| formula | method | result |
|---|---|---|
| tetragonal scandium vanadate (101) with a distorted antiperovskite Ca₃AsN(100) overlayer | r2SCAN+rVV10 with HSE06 band edges | hole barrier from Ca₃AsN into ScVO₄ 3.91 eV; electron barrier from ScVO₄ into Ca₃AsN 1.40 eV |
| hexagonal tungsten disulfide (0001) with a cubic strontium chloride (111) overlayer, lattice match 2 | r2SCAN+rVV10 with HSE06 band edges | hole barrier from SrCl₂ into WS₂ -2.79 eV; electron barrier from WS₂ into SrCl₂ 2.36 eV |
| Fd-3m ZnGa2O4(111) on Imma MgB7(001), fit 2 | r2SCAN+rVV10 with HSE06 band edges | hole barrier from ZnGa₂O₄ into MgB₇ -3.84 eV; electron barrier from MgB₇ into ZnGa₂O₄ -1.57 eV |
| tetragonal copper aluminum diselenide (101) with a tetragonal copper indium sulfide (101) overlayer | r2SCAN+rVV10 with HSE06 band edges | hole barrier from CuInS₂ into CuAlSe₂ 0.0435 eV; electron barrier from CuAlSe₂ into CuInS₂ -1.08 eV |